Calculated properties

crystal & space group & case & method & remark & result \\
\hline
(110)-oriented CrB-type YCo surface & No. 63 & top layer Y, then Co & DFT (r2SCAN) & - & displacement of surface yttrium atoms away from the middle of the slab -0.19 Å \\
Sr5SeS4 & C2/m & Cr on Sr's site, site 4i at 0.2 0 0.8 & r2SCAN+rVV10 with HSE06 band edges & - & no. of unpaired e⁻ (charge +1) 3; no. of unpaired e⁻ (charge 0) 4; no. of unpaired e⁻ (charge -1) 5 \\
(111)-oriented BiAlS2 surface & No. 15 & top layer 2 S, then Bi & DFT (r2SCAN) & - & E_vac − E_F 4.46 eV \\
W7MoSe16 & No. 187 & Re-on-Mo substitution, in the growth regime where the defect forms most readily & r2SCAN+rVV10 with HSE06 band edges & - & defect formation energy of the +1 charge state for E_F at the valence band edge 0.03 eV; defect formation energy of the 0 charge state for E_F at the valence band edge 1.04 eV; defect formation energy of the -1 charge state for E_F at the valence band edge 2.41 eV \\
LiNb6Cl19 & No. 51 & O-on-Cl substitution, Wyckoff 4j, x = 0.05, y = 0.5, z = 0.34 & hybrid DFT (HSE06) & - & ε(0/+) − E_v 0.06 eV; E_c − ε(0/+) 1.62 eV; ε(-/0) − E_v 1.21 eV; E_c − ε(-/0) 0.47 eV \\
ScPdGe & No. 189 & neutral missing Pd atom, μ_Pd at the Pd-rich limit & DFT (r2SCAN) & - & formation enthalpy 2.10 eV \\
pyrochlore Sc2Si2O7 & No. 227 & interstitial O & r2SCAN with HSE06 band edges & further charges may be stable & ε(-/0) − E_v 3.00 eV; E_c − ε(-/0) 2.67 eV; ε(2-/-) − E_v 3.08 eV; E_c − ε(2-/-) 2.59 eV \\
CdGa4Sb4Se & R3m & interstitial H, in the growth that favours it most & r2SCAN+rVV10 with HSE06 band edges & - & defect formation energy of the +1 charge state for E_F at the valence band edge 1.62 eV; defect formation energy of the -1 charge state for E_F at the valence band edge 2.25 eV \\